When Hg2Pb5S4Se3 (space group R3m) is calculated with BEEF-vdW (remark: doubtful), the mean electron effective mass is 0.51 electron masses.
When K2NaH2F (space group Cmcm) is calculated with PBEsol, the mean electron effective mass is 0.93 electron masses.
When MgHgSeTe (space group Cm) is calculated with HSE06, the mean electron effective mass is 0.09 electron masses.
When the zinc mercury sulfide ZnHg2S3 (space group Cc) is calculated with HSE06, the mean electron effective mass is 0.11 electron masses.
When BTaO4 (space group F-43m) is calculated with MS0, the mean electron effective mass is 0.65 electron masses.
We ran HSE06 on LiCdSeI (space group R3m) and found that its mean electron effective mass is 0.18 electron masses.
When B3PAsSb (space group Cm) is calculated with PBEsol, the mean electron effective mass is 0.29 electron masses.
We ran r²SCAN on GaSc2Al2N5 (space group C2) and found that its mean electron effective mass is 1.23 electron masses.
When the cadmium zinc sulfide CdZn4S5 (space group R3m) is calculated with HISS, the mean electron effective mass is 0.21 electron masses.
When Ba2SeH2 (space group I4/mmm) is calculated with AM05, the mean electron effective mass is 0.46 electron masses.
When Al5P3As2 (space group I-4m2) is calculated with PBEsol (remark: doubtful), the mean electron effective mass is 0.36 electron masses.
We ran MN15-L on Ca5Se4Te (space group I4/m) (remark: doubtful) and found that its mean electron effective mass is 0.39 electron masses.